First-principles data

| formula | symmetry | functional | result |
|---|---|---|---|
| hexagonal Co7Cr | P-6m2 | r2SCAN | states at the Fermi level per eV per atom of its element (Cr 3d) 0.60; states at the Fermi level per eV per atom of its element (Co 3d) 0.73 |
| tetragonal CuPt4PdFe2 | P4mm | r2SCAN | states at the Fermi level per eV per atom of its element (Fe 3d) 0.78; states at the Fermi level per eV per atom of its element (Pd 4d) 0.99; states at the Fermi level per eV per atom of its element (Pt 5d) 0.53; states at the Fermi level per eV per atom of its element (Cu 3d) 0.29 |
| PuNi3-type Co3Gd | - | r2SCAN | states at the Fermi level per eV per atom of its element (Gd 5d) 0.33; states at the Fermi level per eV per atom of its element (Gd 4f) 0.021; states at the Fermi level per eV per atom of its element (Co 3d) 0.79 |
| MgCoIr | Imma | r2SCAN | states at the Fermi level per eV per atom of its element (Co 3d) 0.50; states at the Fermi level per eV per atom of its element (Ir 5d) 0.63 |